First-principles data

When a free-standing (-111) film of 6 cation layers cut from monoclinic (P21/c) ZrO2 (with 2 H2O taken up on each face, doped with 1 Si for Zr per 44 Å² cell, dopants in the outermost cation layer) is calculated with LDA on r2SCAN+rVV10 geometries (remark: not checked against measurements; includes a lasting rearrangement of the host), the solution energy (taking up α-cristobalite and giving off monoclinic ZrO2) is 0.284 eV per Si. We ran r2SCAN+rVV10 on a t-Hf0.5Zr0.5O2 (101) slab in vacuum (P42/nmc, 6 cation layers) (indexed on a 3.6 × 3.6 × 5.2 Å cell, Hf and Zr in alternate planes, bare, doped with 1 Si for Hf per 45 Å² cell, dopants in the outermost cation layer) (remark: not checked against measurements; the doped film is only metastable) and found that its solution energy (taking up α-cristobalite and giving off monoclinic HfO2) is 0.546 eV per Si and its change on doping in the vacuum-level step (face near the dopants minus far face) is 0.11 eV.